CsRb3P2Br10 (Pmm2, #25) was studied in PBEsol, where its harmonic average of the effective mass of holes over crystal directions equals 1.699 m_0.

FePd8Cu2 (C2/m, #12) ((001) biaxial strain, ε = +2%) was studied in r2SCAN, where its cell volume per atom equals 14 A^3/atom.